r2SCAN meta-GGA gives substitutional Cr solute on the Ag site at a coherent (111) twin boundary in Ag (space group Fm$\bar{3}$m, cubic) (remark: not checked against measurements) a segregation energy (on the site nearest the fault plane, negative if bound) of 0.005 eV and a segregation energy (on the lowest site near the fault, negative if bound) of 0.002 eV.
dielectric-dependent range-separated hybrid r²SCAN predicts that Li adatom defect on a suspended 1T-PtSe$_{2}$ monolayer (remark: such values missed their lab check) has a transition level above valence band (+1/0) of 1.62 eV, a transition level below conduction band (+1/0) of 0.85 eV, a transition level relative to the vacuum level (+1/0) of -4.82 eV, a transition level above valence band (0/-1) of 2.19 eV, a transition level below conduction band (0/-1) of 0.28 eV and a transition level relative to the vacuum level (0/-1) of -4.25 eV.
r²SCAN+rVV10 predicts that the etch step (*N)2(*NH)SiF + HF(g) + H2O(g) → (*N)2SiF2···*NH2 + H2O(g) (HF adding across the Si-N back bond (to *NH), with H2O as the proton's relay) on (0001) surface of β-Si$_{3}$N$_{4}$ terminated by F (6.0 nm⁻²) and NH (6.0 nm⁻²) (A$_{cell}$ = 1.50 nm²) has a Si-F distance at the transition state (a bond that the reaction forms) of 1.76 Å, a O-H distance at the transition state (a bond that the reaction forms) of 0.99 Å, a N-H distance at the transition state (a bond that the reaction forms) of 1.48 Å, a F-H distance at the transition state (a bond that the reaction breaks) of 1.71 Å, a O-H distance at the transition state (a bond that the reaction breaks) of 1.12 Å and a lower bound on the transition state's imaginary frequency of 401 cm-1.
optB88-vdW//r²SCAN+rVV10 predicts that the reaction BuCCH → C6H10(HO)* (in which the surface's Si-O bond parts, with what it took from the surface in brackets; BuCCH = 1-hexyne) on amorphous SiO$_{2}$ surface with an OH density of 4.1 nm⁻² (in-plane cell area 1.45 nm²) (remark: not checked against measurements; one patch of a glass that a learned potential made; the slab has a lower form) has a reaction energy (from the separated reactants to the adsorbed products) of -0.84 eV.
scalar-relativistic PBE0 predicts that a free pair of neutral aluminum and lanthanum atoms (lowest-energy electronic solution found, vs. two non-interacting atoms) (remark: not checked against measurements) has an interaction energy (0.25 Å apart) of 7720.9 eV, an interaction energy (0.3 Å apart) of 5134.2 eV, an interaction energy (0.35 Å apart) of 3509.2 eV, an interaction energy (0.4 Å apart) of 2450.8 eV, an interaction energy (0.45 Å apart) of 1767.1 eV and an interaction energy (0.5 Å apart) of 1316.1 eV.
r2SCAN meta-GGA gives one hydrogen atom introduced into the amorphous Ti$_{37}$Al$_{27}$C$_{36}$ structure (in one cell, at the highest saddle of the easiest endless path, with nearby atoms Al 1.66, Ti 1.83, C 2.14 Å away, without zero-point energy) (remark: not checked against measurements; for H in metallic glasses such barriers are mostly above the measured ones; a learned potential made the glass) an activation energy of permeation (per atom, from H2 gas) of 0.67 eV and an activation energy of diffusion of 1.16 eV.
harmonic transition-state theory on rev-vdW-DF2 predicts that CNH$_{2}$(a) → NH$_{2}$(a) + C(a) on the iridium (111) surface (remark: this method missed its lab check on barriers) has a log10 of the forward rate constant in s⁻¹ (200 °C) of -6.2, a log10 of the forward rate constant in s⁻¹ (300 °C) of -2.9, a log10 of the forward rate constant in s⁻¹ (400 °C) of -0.6 and a log10 of the backward rate constant in s⁻¹ (300 °C, per site at unit coverages) of 1.8.
HSE06 on r²SCAN geometries gives an O atom (neighbours Ga at 1.88 Å (which has 4 O), In at 2.19 Å (7 O), In at 2.19 Å (6 O); 3.26 Å from the defect) at an O vacancy holding one H (charge +1; as H on metal; the missing O was bonded to 2 Ga and 1 Zn; nearest metals Ga at 1.7 Å, Zn at 1.8 Å, Ga at 2.1 Å, Zn at 3.6 Å and In at 3.6 Å) in amorphous InGaZnO$_{4}$ generated with a cooling rate of 3 K/ps (remark: such values missed their lab check; a learned potential made the glass; includes a lasting rearrangement of the glass) a quadrupole coupling C_Q of ¹⁷O of 1.96 MHz and a field-gradient asymmetry η of 0.63.
HSE06-D3(BJ)//r²SCAN+rVV10 predicts that the reaction Hf* + 4 Cl* + 2 Hdmae(g) → Hf vacancy + HfCl2(dmae)2(g) + 2 HCl(g) (dmae = 2-dimethylaminoethoxide) at a top Hf atom (originally bonded to 4 O and 3 Cl) on chlorinated monoclinic HfO$_{2}$($\bar{1}$11) surface at a Cl coverage of 9.2 nm⁻² (1.31 nm² slab cell) (remark: r2SCAN+rVV10 missed its lab check on which materials etch; includes the strain of a crowded layer; may include a rearrangement of the surface) has an overall reaction energy per atom removed of 1.25 eV.
LC-ωPBE-D3(BJ)/SMD//B3LYP-D4 predicts that the wet-chemical oxidation of silicon by an aqueous HCl/H$_{2}$O$_{2}$ mixture as modeled at the Si-Si bond of the SiH(SiH$_{3}$)$_{2}$-SiH$_{3}$ cluster (one-step oxidation mechanism, with 3 additional explicit waters, etchant as a preformed complex at 1 M) (remark: this method missed its lab check) has a Gibbs energy barrier at 25 °C (largest rise from the reactants or any minimum reached first) of 166.5 kJ/mol and a log10 of the Eyring rate per bond in s⁻¹ (25 °C, 1 mol/L of preassociated etchant) of -16.4.
DFT (PBEsol) predicts that the non-close-packed step running along [1$\bar{1}$00] on the (0001) surface of Ru (space group P6$_{3}$/mmc, hexagonal) (unreconstructed monatomic steps, vicinal (1 1 $\bar{2}$ 14) surface, terrace width 9.4 Å, averaged over the two alternating steps and over Ru atoms with coordination number 9 (cutoff 3.15 Å)) has an outward displacement from the bulk site (normal to the vicinal surface) of -0.07 Å, a mean change in its bond lengths from the bulk of -1.2 % and a centre of its occupied d states (relative to the Fermi level) of -2.79 eV.
r²SCAN+rVV10 gives H-adatom-decorated Zr_Mo in isolated 1L 2H-MoS$_{2}$ a most stable charge with Fermi level in mid gap of -1 e.
transition-state theory on optB88-vdW//r²SCAN+rVV10 predicts that H2 adsorbed on a full inhibitor layer of pyrrole (bound by pyrrole → C4H4N* + ½ H2; 4.6 per nm²) on bare Mo(110) surface (in-plane cell area 1.54 nm²) (remark: r2SCAN+rVV10 missed its lab check on layers' densities and losses) has a Arrhenius activation energy of molecular desorption (250 °C) of 0.01 eV, a log10 of the rate constant of molecular desorption in s⁻¹ (150 °C) of 12.6, a log10 of the rate constant of molecular desorption in s⁻¹ (250 °C) of 12.7, a log10 of the rate constant of molecular desorption in s⁻¹ (350 °C) of 12.7 and a log10 of the rate constant of molecular desorption in s⁻¹ (450 °C) of 12.7.
transition-state theory on rev-vdW-DF2//r²SCAN+rVV10 predicts that the reaction SiH2* → Si* + H2(g) (elimination from an adsorbed fragment; the group's H leaves with one of its own H atoms) bridging the two atoms of one dimer (Si and Si) on otherwise adsorbate-free Si(001)-(2×1) (in-plane supercell area 2.36 nm²) (remark: not checked against measurements; a higher saddle may lie on the way) has a log10 of the rate constant of crossing the barrier in s⁻¹ (400 °C) of 3.3, a log10 of the rate constant of crossing the barrier in s⁻¹ (600 °C) of 5.9, a log10 of the rate constant of crossing the barrier in s⁻¹ (800 °C) of 7.6 and a log10 of the rate constant of crossing the barrier in s⁻¹ (1000 °C) of 8.7.
HSE06 on r²SCAN+rVV10 geometries predicts that an anatase TiO$_{2}$ supercell of 8 formula units with 1 V substituting for Ti and 1 N for O (stress-free Cm structure, most stable atomic arrangement found) (remark: not checked against measurements) has a calculated band gap of 3.0 eV.
CCSD(T)//ωB97X-D3(BJ) gives the electron-induced heterolytic cleavage Si(CF$_{3}$)F → Si(CF$_{3}$)⁺ + F⁻ with isomerization of the cation in the gas phase (remark: not checked against measurements) a thermochemical threshold energy at 0 K of 9.49 eV.
transition-state theory on optB88-vdW//r²SCAN+rVV10 predicts that the reaction [C4H9O3P]H* + MoO2Cl2 → [C4H9O3P]MoOCl2(OH)* at a full inhibitor layer of butylphosphonic acid (bound by BuPO3H2 → PC4H10O3* + ½ H2; 5.4 per nm²), less one molecule per cell, on bare W(110) surface (10 Pa gas pressure, 1.48 nm² cell) (remark: not checked against measurements; from a constrained structure, not a true saddle; its electronic state is in doubt; the reference layer relaxed to a lower form; the top may be a constrained point on the way into the layer; with estimated vibrations) has a log10 of the reaction probability per collision (400 °C) of -0.9.
r2SCAN meta-GGA predicts that O on C's site next to O on C's site in 3C-SiC (space group F-43m) (in its lowest form at each charge) (remark: the pair may not be bound; not checked against measurements) has a relaxation volume (charge +4, Fermi level at the valence band top) of -0.1 Å³, a relaxation volume (charge +4, Fermi level at the conduction band bottom) of -1.9 Å³, a slope of the formation energy with tensile biaxial strain in the (001) plane (charge +4, Fermi level at the valence band top, minimum over orientations) of -14 meV/%, a slope of the formation energy with tensile biaxial strain in the (001) plane (charge +4, Fermi level at the valence band top, maximum over orientations) of 11 meV/%, a slope of the formation energy with tensile strain under uniaxial stress along [110] (charge +4, Fermi level at the valence band top, minimum over orientations) of -31 meV/% and a slope of the formation energy with tensile strain under uniaxial stress along [110] (charge +4, Fermi level at the valence band top, maximum over orientations) of 16 meV/%.
r2SCAN meta-GGA predicts that an O atom (bonded to 4 In at 2.06 to 2.24 Å) in amorphous In-Ga-Zn oxide (In:Ga:Zn = 4:1:1) (defect-free, quenched sample 1) (remark: such values missed their lab check; a learned potential made the glass) has a quadrupole coupling C_Q of ¹⁷O of 2.08 MHz and a field-gradient asymmetry η of 0.88.
RPBE on r²SCAN geometries predicts that Rh on Ta's site in amorphous Ta40W35Si25 (mean over sites) (remark: not checked against measurements; a learned potential made the glass; only 2 sites gave a value) has a substitution energy (against bulk Rh and bulk Ta) of -0.30 eV.
r²SCAN+rVV10 gives the removal of one surface atom as AlCl3(g) on initially clean a-Al$_{2}$O$_{3}$ after O → 2 Cl exchange at 2.7 O sites per nm² (1.11 nm² slab cell) (remark: not checked against measurements; a rebuilt layer, which a real surface needn't reach; an upper bound; one patch of a glass that a learned potential made) a removal energy (at the easiest site found, with any ligands taken from the surface) of 4.53 eV.
r²SCAN+rVV10//rev-vdW-DF2 predicts that the reaction Al(C2H5)(EtCp)* → Al(C2H5)* + (EtCp)* on Al/Co-terminated CoAl(110) (remark: the same calculation in rev-vdW-DF2 missed its lab check; the program warned about an electronic state; the saddle has no imaginary mode on a rigid slab; the energy of spin polarization is rev-vdW-DF2's; the slab's lower magnetic state isn't used) has an activation barrier from the adsorbed reactant of 0.59 eV.
RPBE ΔSCF on r²SCAN+rVV10 geometries gives a C atom (bonded to 3 H and C) of intact adsorbed EtCOOH on clean (110) surface of NiAl (surface coverage 1.08 nm⁻²) (remark: its lab check passed, but had no case like this; the hole is probably overscreened in this small cell; a charge-transfer final state, so the main line may lie higher) a core-level C 1s binding energy (from the Fermi level, calibrated to one measured line) of 286.07 eV.
r²SCAN+rVV10 gives monoclinic (P21/c) ZrO2 with Al on 6.25% of the cation sites, Sc on 6.25% of the cation sites and compensating vacancies on 3.12% of the O sites (stress-free, one quasi-random Zr28Al2Sc2O62 cell) a mean Born effective charge of Al of 3.26 e, a mean Born effective charge of Zr of 5.22 e, a mean Born effective charge of Sc of 3.98 e and a mean Born effective charge of O of -2.59 e.
PBEsol+SOC + Landauer transport gives the Al-rich planar antiphase boundary with habit plane (1 1 1) and shift vector 1/2[1 $\bar{1}$ 1] in OsAl with the CsCl structure (remark: the same calculation in r2SCAN missed its lab check on pure metals' clean boundaries) a specific resistance of 1.33 fΩ m², a mean electron reflection probability of 62.4 % and a Landauer conductance per area of 0.4682 ×10¹⁵ S/m².
HSE06-D3//r²SCAN+rVV10 predicts that SiH$_{2}$Cl$_{2}$ adsorbed on Ge(100)-(2×1) with one OH and one H per dimer, all OH on the same side of the row (coverage 0.78 per nm², reacted: split into SiOH2Cl2 (with OH from the surface, unbound) and H (on Ge), 1 Si-H bond opened) (remark: not checked against measurements; other products may be lower) has a reactive adsorption energy from the gas (negative if exothermic) of -1.69 eV.
r²SCAN+SOC gives BaNi$_{12}$B$_{6}$ (space group R$\bar{3}$m, rhombohedral) (crystal structure from r2SCAN) a product ρλ of resistivity and mean free path (constant mean free path, along a) of 15.1 ×10⁻¹⁶ Ω m², a product ρλ of resistivity and mean free path (constant mean free path, along c) of 18.9 ×10⁻¹⁶ Ω m² and a product ρλ of resistivity and mean free path (constant mean free path, from the conductivity's mean over directions) of 16.2 ×10⁻¹⁶ Ω m².
PBEsol on rescaled r²SCAN geometries predicts that a free-standing 1.07 nm thick (001) film of TiSi2 (space group Fddd) (with a the shortest axis and c the longest, 5 atomic layers, with 5.1 H atoms/nm² adsorbed in an ordered layer on the top face, 300 K, current along [100]) (remark: not checked against measurements) has a ballistic conductance per width (Fermi level shifted by -0.2 eV) of 7.06 G₀/nm, a ballistic conductance per width (Fermi level shifted by -0.1 eV) of 6.64 G₀/nm, a ballistic conductance per width (Fermi level shifted by +0.1 eV) of 5.92 G₀/nm and a ballistic conductance per width (Fermi level shifted by +0.2 eV) of 7.22 G₀/nm.
r²SCAN+rVV10//rev-vdW-DF2 gives the dissociation of adsorbed Ta(NH)Cl$_{5}$ to adsorbed TaCl$_{5}$ and NH on N-terminated ε-TaN(10$\bar{1}$1) (remark: this method puts whole depositions too far uphill) a reaction energy (each species adsorbed separately) of -1.25 eV.
LC-ωPBE-D3(BJ)/SMD//B3LYP-D4 predicts that the aqueous oxidation of the Ge-Ge bond of GeH2(GeH3)-GeH3 (a cluster model of germanium) by H2O2 with H3O⁺ (one-step oxidation mechanism, with 3 additional explicit waters, etchant as a preformed complex at 1 M) (remark: this method missed its lab check; the change with temperature is unreliable; ωB97M-V's barriers for Ge and SiGe are far above those from measured etch rates) has a log10 of the Eyring rate per bond in s⁻¹ (80 °C, 1 mol/L of preassociated etchant) of -14.2.
transition-state theory on ωB97M-V//PBE0-D3(BJ) predicts that the gas-phase reaction LaCp3 + NH3 → LaCp2(NH2) + CpH (remark: not checked against measurements; the saddle lies below the separated products; the barrier from the reactants' complex may be much higher) has a log10 of the rate per molecule in s⁻¹ under 100 Pa of the co-reactant (200 °C) of -7.3, a log10 of the rate per molecule in s⁻¹ under 100 Pa of the co-reactant (300 °C) of -5.5 and a log10 of the rate per molecule in s⁻¹ under 100 Pa of the co-reactant (400 °C) of -4.2.
PBE0-D3(BJ)/SMD//B3LYP-D4 with no outer waters gives the aqueous conversion of [Mo(OH)4(H2O)2] (distorted octahedral, triplet) to [Mo(OH)4(H2O)] (trigonal bipyramidal, triplet) (equation balanced using liquid H2O) (remark: not checked against measurements) a standard Gibbs energy change at 25 °C of -12.8 kJ/mol.